Simulation summary

Ru(0001) surface step N2O(a) → N2(a) + O(a) (1.9 MeCp/nm² preadsorbed), periodic surface cell of 1.59 square nanometres by RPBE//rev-vdW-DF2 -> activation energy (Ea) relative to the adsorbed reactant state 0.13 eV, activation energy of the reverse reaction from the separately adsorbed products 3.04 eV, transition-state level on the energy profile, with the gas-phase reactant as zero -0.09 eV
decomposition of surface-bound MoO2Br2 to surface-bound MoOBr2 and O on Mo(110) with 10.7 coadsorbed CO per nm², periodic surface cell of 1.12 square nanometres by r²SCAN+rVV10//rev-vdW-DF2 (remark: the same calculation in rev-vdW-DF2 missed its lab check on clean surfaces' barriers; it may split as it lands; the saddle has no imaginary mode on a rigid slab; further bonds break past the saddle) -> activation energy (Ea) relative to the adsorbed reactant state 0.71 eV
surface reaction RhH(CO)4_ads → Rh(CO)4_ads + H_ads on Rh(111) with 9.9 × 10¹⁴ cm⁻² of preadsorbed H, periodic surface cell of 1.01 square nanometres by optB88-vdW//rev-vdW-DF2 (remark: the same calculation in rev-vdW-DF2 missed its lab check on clean surfaces' barriers; an adsorbed state may be short-lived; it may split as it lands) -> activation energy (Ea) relative to the adsorbed reactant state 0.02 eV
Ir(100): C2H4* → 2 CH2* by optB88-vdW//rev-vdW-DF2 (remark: the same calculation in rev-vdW-DF2 missed its lab check) -> activation energy (Ea) relative to the adsorbed reactant state 1.21 eV, transition-state level on the energy profile, with the gas-phase reactant as zero -0.42 eV